## cubic CsRbZnSe (F-43m)
PET-OMat-S (machine-learned potential) results
lowest zone-centre optic mode frequency (negative when imaginary): 41.20 cm^-1

## monoclinic PbCd4S3Se2 (C2/m)
PET-MAD-S 1.6 (machine-learned potential) results
lowest zone-centre optic mode frequency (negative when imaginary): 45.99 cm^-1